VLaP₂ [P4/nmm] by r2SCAN+rVV10 → calculated density 5.40 g cm⁻³, energy relative to the most stable decomposition products 186 meV per atom, atomisation energy per atom 5.25 eV per atom, DOS(E_F) 0.21 per eV per atom
CoRbO₂ [Pna2₁] by DFT-r2SCAN → calculated density 4.48 g cm⁻³, atomisation energy per atom 4.21 eV per atom; vs experiment: CoRbO2 (orthorhombic, Pbca): density = 4.46 g/cm³ (powder, directly measured, not X-ray density)